Calculations on CH2CH2OH on Cp-precovered Ru(0001) (1.9 Cp/nm²) (1.59 nm² cell) with rev-vdW-DF2 (remark: this method missed its lab check on clean surfaces) yield a formation energy (against CH4(g), H2O(g) and H2(g)) of 1.36 eV.

Calculations on interstitial O near the interface of HfO2/SiO2 on Si0.75Ge0.25(001) strained to Si (0.9 Å into the amorphous SiO2 from interface 1, the upper (001) face of Si0.75Ge0.25 against SiO2, bonded to 2 Si at charge 0, bonded to 2 Si at charge -2, Fermi level at the VBM of Si0.75Ge0.25, against O2 molecules) with HISS (remark: one site in one model; the defect moves or rebonds away from this site; not converged with the cell's size; its depth differs with its charge; not checked against measurements) yield a formation energy (charge -2) of -2.13 eV.

Calculations on hydrogen interstitial near the interface between orthorhombic Hf0.5Zr0.5O2(100) and amorphous Al2O3 (6.5 Å into the orthorhombic Hf0.5Zr0.5O2 from interface 1, bonded to 1 O at charge +1, bonded to 1 Hf + 1 Zr at charge -1, Fermi level at the VBM of orthorhombic Hf0.5Zr0.5O2, against H2 molecules) with r²SCAN (remark: one site in one model; the H stays a proton, with its electrons on the stack's own atoms; not checked against measurements) yield a formation energy (charge 0) of 2.51 eV.

Calculations on AlHI adsorbed on the Al-terminated Ni2Al3(10-11) surface with optB88-vdW//rev-vdW-DF2 (remark: the same calculation in rev-vdW-DF2 missed its lab check) yield a formation energy (against Al(s) and HI(g)) of -2.21 eV.